Simulation summary

crystal  symmetry  case  method  remark  isotropic ¹⁷O hyperfine coupling a [MHz]  axial ¹⁷O hyperfine coupling b (A∥ = a + 2b) [MHz]  quadrupole coupling eQVzz/h of ¹⁷O [MHz]  net spin on the atom (in its Voronoi cell) [electrons]
α-Al2O3  R-3c  C on Al's site next to Ga on Al's site, charge 0, spin 1/2, about C1 symmetry, nucleus: O with 4 Al at 1.84 to 1.97 Å, 2.57 Å from the atom with the most spin  PBEsol on HSE06 geometries  this charge is never the stable one  -6.20  -2.74  2.44  0.019